Crystal; Space group; Theory; Result
CuNiCr4S8; F-43m; r2SCAN linear response; "magnon bandwidth by linear response 247 meV; Curie-Weiss temperature by linear response -98 K; mean-field Curie temperature by linear response 593 K"
LaFeN2; I-42d; r2SCAN linear response; "magnon bandwidth by linear response 192 meV; Curie-Weiss temperature by linear response -1618 K; magnon speed by linear response 57.9 km/s"
potassium hexafluororuthenate(V); R-3m; r2SCAN linear response; "magnon bandwidth by linear response 2 meV; Curie-Weiss temperature by linear response -10 K; magnon speed by linear response 0.8 km/s"
CoF3; P4/mbm; r2SCAN linear response; "magnon bandwidth by linear response 107 meV; Curie-Weiss temperature by linear response -607 K; magnon speed by linear response 35.8 km/s"